Computed values

compound; system; method; remark; n-type SBH (polarization away from the interface) [eV]; φBn at the interface where P points from the film into the electrode [eV]; Φp (P pointing away from the interface) [eV]; hole barrier height for polarization directed toward the interface [eV]
tetragonal BaTiO₃(001) film (space group P4mm) between two short-circuited SrO-terminated SrRuO₃(001) electrodes; TiO₂-terminated film of 17 cation planes under -2% biaxial strain, cubic perovskite SrRuO₃ electrodes coherently strained to the film, sharp interfaces, monodomain; LDA on r2SCAN+rVV10 geometries; "the same calculation in HSE06 missed its lab check; sensitive to spin; a band edge is near the Fermi level in r2SCAN+rVV10, so carriers may spill into the film"; 1.00; -0.10; 0.80; 1.90